{"compound": "VP2O7", "space_group": "P21, monoclinic", "method": "r²SCAN+U", "magnetisation [T]": 0.093}
{"compound": "Ba3PbUS6", "space_group": "R-3c", "method": "r²SCAN+rVV10", "largest spin moment within a sphere [μB]": 1.89, "best other order less best altermagnet [meV per magnetic atom]": -17}
{"compound": "TlCeI4", "space_group": "C2/m, monoclinic", "method": "r²SCAN+rVV10", "energy above hull [meV/atom]": 69, "cohesive energy [eV/atom]": 3.39, "density [g/cm³]": 5.20}
{"compound": "Sr4Fe4O11", "space_group": "Pnnm, orthorhombic", "method": "r²SCAN+U", "distance to the next valence band of its spin [eV]": 0.00}
{"compound": "LaNbB4", "space_group": "P6/mmm, hexagonal", "method": "DFT-r2SCAN", "field gradient Vzz (La) [×10²¹ V/m²]": -24.4, "field gradient's asymmetry (La)": 0.00, "quadrupole coupling size (La) [MHz]": 122, "highest NQR line (La) [MHz]": 26.0, "field gradient Vzz (Nb) [×10²¹ V/m²]": 2.06, "field gradient's asymmetry (Nb)": 0.00}
{"compound": "La2RhIrGe2", "space_group": "Pmc21, orthorhombic", "method": "DFT-r2SCAN", "absorption of a small sphere in water (400 to 700 nm) [μm²/μm³]": 16, "absorption of a small sphere in water (700 to 1350 nm) [μm²/μm³]": 6.8}
{"compound": "Sr2InRuO6", "space_group": "P21/c, monoclinic", "method": "DFT-r2SCAN", "Neel temperature [K]": 13, "mean field temperature [K]": 34, "Curie Weiss temperature [K]": -87, "magnon bandwidth [meV]": 10, "fastest magnon speed [km/s]": 6.5}
{"compound": "Ti6WSn", "space_group": "Amm2, orthorhombic", "method": "DFT-r2SCAN", "log moment slope with log volume": 2.82, "hydrostatic bulk modulus [GPa]": 126}
{"compound": "C13H9NO4", "space_group": "P-1, triclinic", "method": "r²SCAN+rVV10 shifted to the HSE06 gap", "onset of direct absorption at 10 per μm [eV]": 1.63, "efficiency of an ideal solar cell 0.5 μm thick by direct absorption [%]": 18.0}
{"compound": "NaNiIO6", "space_group": "P312, trigonal", "method": "DFT-r2SCAN", "bulk modulus [GPa]": 70}
{"compound": "Y4Si3S12", "space_group": "R3c, rhombohedral", "method": "DFT-r2SCAN", "mean Bader basin volume (Y) [Å³]": 14.8, "mean Bader basin volume (Si) [Å³]": 5.5, "mean Bader basin volume (S) [Å³]": 27.1}
{"compound": "La2Rh2Al", "space_group": "Cmce, orthorhombic", "method": "DFT-r2SCAN", "shear modulus [GPa]": 16.9, "Young's modulus [GPa]": 47.4, "Poisson ratio": 0.40, "density [g/cm³]": 7.58, "hydrostatic bulk modulus [GPa]": 79.1, "universal anisotropy index": 2.1}
{"compound": "V6O7F5", "space_group": "P1, triclinic", "method": "r²SCAN+U", "volume [Å³/atom]": 10.8}
{"compound": "C6H15N3OP2", "space_group": "P-3, trigonal", "method": "r²SCAN+rVV10", "electrons per atom (filled shells, O 2p)": 5.0, "band centre from the valence band top (filled shells, O 2p) [eV]": -3.33, "electrons per atom (filled shells, N 2p)": 3.6, "band centre from the valence band top (filled shells, N 2p) [eV]": -4.16}
{"compound": "ErNiB4", "space_group": "Pbam, orthorhombic", "method": "DFT-r2SCAN", "mean Bader charge (Er) [e]": 1.72, "mean Bader charge (Ni) [e]": 0.22, "mean Bader charge (B) [e]": -0.49}
{"compound": "Cs3RbV2O7", "space_group": "C2/m, monoclinic", "method": "DFT-r2SCAN", "quadrupole coupling size (V) [MHz]": 4.60, "highest NQR line (V) [MHz]": 0.977}